Computed values

[DFT (PBEsol)] ordered In0.5Al0.5S in I-42d, no. 122 (remark: without LO-TO splitting): maximum zone-center phonon frequency (no LO-TO splitting) = 452 1/cm
[HSE06+D3] Br in I4/m, no. 87: calculated energy gap = 2.91 eV